monoclinic HfO2 (space group P2_1/c), O vacancy next to a Si dopant on a Hf site (V(O)–Si(Hf)), charge +1, spin 1/2, on the O site with 3 Hf at a mean 2.08 Å, about C1 symmetry, nucleus: O with 3 Hf at 2.04 to 2.11 Å, 3.53 Å from the atom with the most spin by r²SCAN on HSE06 geometries (remark: this charge is never the stable one; in a test radical the isotropic part was over 25% off the all-electron value) => isotropic ¹⁷O hyperfine coupling a -16.1 MHz, axial ¹⁷O hyperfine coupling b (A∥ = a + 2b) -4.24 MHz
wurtzite ZnO, native Zn interstitial next to a N dopant on an O site (Zn(i)–N(O)), charge +2, spin 1/2, about C1 symmetry, nucleus: O with 4 Zn at 1.94 to 1.99 Å, 3.18 Å from the atom with the most spin by DD-PBE0 on HSE06 geometries => isotropic ¹⁷O hyperfine coupling a -9.77 MHz, axial ¹⁷O hyperfine coupling b (A∥ = a + 2b) -8.27 MHz, quadrupole coupling eQVzz/h of ¹⁷O -0.79 MHz, net spin on the atom (in its Voronoi cell) 0.047 electrons
β-Ga2O3, interstitial C (C(i)), charge +3, spin 1/2, about Cs symmetry, nucleus: O with 1 C at 1.37 Å and 2 Ga at 1.97 to 2.15 Å, 1.37 Å from the atom with the most spin, mean of 2 alike by PBEsol on HSE06 geometries (remark: this charge is never the stable one) => isotropic ¹⁷O hyperfine coupling a -31.7 MHz, axial ¹⁷O hyperfine coupling b (A∥ = a + 2b) -15.4 MHz, net spin on the atom (in its Voronoi cell) 0.090 electrons
alpha-quartz SiO2 (space group P3_221), C dopant on an O site next to a B dopant on a Si site (C(O)–B(Si)), charge 0, spin 1/2, about C1 symmetry, nucleus: O with 1 B at 1.35 Å and 1 Si at 1.61 Å, 2.46 Å from the atom with the most spin by PBEsol on HSE06 geometries => isotropic ¹⁷O hyperfine coupling a -22.3 MHz, axial ¹⁷O hyperfine coupling b (A∥ = a + 2b) -2.38 MHz, quadrupole coupling eQVzz/h of ¹⁷O -4.95 MHz, net spin on the atom (in its Voronoi cell) 0.018 electrons
alpha-Al2O3 (space group R-3c), C dopant on an O site (C(O)), charge +1, spin 1/2, about C1 symmetry, nucleus: O with 4 Al at 1.83 to 1.99 Å, 2.51 Å from the atom with the most spin by r²SCAN on HSE06 geometries (remark: this charge is never the stable one; in a test radical the isotropic part was over 25% off the all-electron value) => isotropic ¹⁷O hyperfine coupling a -25.0 MHz, axial ¹⁷O hyperfine coupling b (A∥ = a + 2b) -10.7 MHz
ZrHfO4 (space group Pc), Zr vacancy (V(Zr)), polar orthorhombic phase, Hf and Zr in alternate (001) planes, charge -1, spin 1/2, about C1 symmetry, nucleus: O with 2 Hf at 2.15 to 2.22 Å and 2 Zr at 2.16 to 2.32 Å, 2.48 Å from the atom with the most spin by HSE06 (remark: the state is in doubt) => isotropic ¹⁷O hyperfine coupling a -0.80 MHz, axial ¹⁷O hyperfine coupling b (A∥ = a + 2b) -3.92 MHz, quadrupole coupling eQVzz/h of ¹⁷O -1.12 MHz, field-gradient asymmetry η 0.53, net spin on the atom (in its Voronoi cell) 0.020 electrons, net p spin on the atom (in its PAW sphere) 0.017 electrons
ZnGaInO4 (space group P2/m), Ir dopant on a Ga site (Ir(Ga)), Ga and Zn ordered in rows, charge +1, spin 1/2, about Cs symmetry, nucleus: O with 1 Ir at 1.89 Å, 2 Zn at 2.05 to 2.07 Å and 1 Ga at 2.23 Å, 1.89 Å from the atom with the most spin by r²SCAN on HSE06 geometries (remark: in a test radical the isotropic part was over 25% off the all-electron value) => isotropic ¹⁷O hyperfine coupling a -19.3 MHz, axial ¹⁷O hyperfine coupling b (A∥ = a + 2b) -21.4 MHz
monoclinic ZrO2, As dopant on a Zr site (As(Zr)), charge 0, spin 1/2, about C1 symmetry, nucleus: O with 1 As at 1.81 Å and 2 Zr at 2.16 to 2.21 Å, 1.81 Å from the atom with the most spin by HSE06 (remark: this charge is never the stable one) => isotropic ¹⁷O hyperfine coupling a -44.9 MHz, axial ¹⁷O hyperfine coupling b (A∥ = a + 2b) -22.3 MHz, quadrupole coupling eQVzz/h of ¹⁷O -6.50 MHz, field-gradient asymmetry η 0.26, net spin on the atom (in its Voronoi cell) 0.127 electrons, net s spin on the atom (in its PAW sphere) 0.006 electrons